Calculated properties

According to r2SCAN, rock salt NbC has an incompressibility of 313 GPa. When it is measured, the bulk modulus is 296 GPa.